First-principles data

Within r²SCAN, B2CrTi2 (space group P4/mbm) is found to have a V/N of 10.8 Å³/atom.
AgAlSc2 (space group P4/mmm) was studied in r²SCAN+rVV10, where its V/N equals 19.5 Å³/atom.
Within HSE06, La24Al7MoO48 (space group Cm) is found to have a V/N of 15.6 Å³/atom.
PtSbTi6 (space group Pm-3) (spin-restricted) was studied in r²SCAN, where its V/N equals 16.6 Å³/atom.